(010)-oriented ZrRhAs surface (#62), 7.8 Å slab by WC (remark: doubtful: it includes the strain energy of another functional's geometry) -> surface energy 2.20 J/m2